Calculated properties

intermetallic Mo3MnAl2 (space group P4mm); GGA-PBEsol; lattice parameter a: 3.093 angstrom; c lattice constant: 8.950 angstrom; ρ_calc: 7.697 g/cc; mean distance to the closest neighbouring atom: 2.591 angstrom; smallest interatomic separation: 2.511 angstrom
indium gallium nitride InGa2N3 (space group Imm2), (010) facet, 15.0 Å film; HSE06@PBE; calculated band gap: 1.67 eV